monoclinic Pt5Pd3 in No. 10; TPSS (remark: doubtful); N(E) within ~0.4 eV of E_F: 1.467 states/eV per atom
monoclinic Ta2NbC3 in No. 12; r²SCAN+rVV10; N(E) within ~0.4 eV of E_F: 0.302 states/eV per atom
B1 zirconium(III) nitride, neutral nitrogen-site vacancy, 54-atom cell; r²SCAN; N(E) within ~0.4 eV of E_F: 0.332 states/eV per atom
hexagonal cobalt monotelluride (CoTe) in No. 194, iron-for-cobalt substitution, 12.5% Fe; LDA (remark: doubtful: the average over energy may be far from the value at the Fermi level itself, and can even change the other way); N(E) within ~0.4 eV of E_F: 0.885 states/eV per atom